crystal & theory & distance between the Ga and C atoms of the reacting bond in the first reactant [angstrom] & Mayer bond order (MBO) of the reactive Ga–C bond in the first reactant & Hirshfeld atomic charge on gallium in reactant 1 [e] & second reactant's reacting H–S bond length [angstrom] & Mayer bond order of the reacting H-S bond in the second reactant \\
\hline
the gas-phase protolysis Ga(C2H5)3 + CH3SH → Ga(C2H5)2(CH3S) + C2H6 & ωB97X-D3(BJ) & 1.98 & 1.01 & 0.50 & 1.34 & 0.98 \\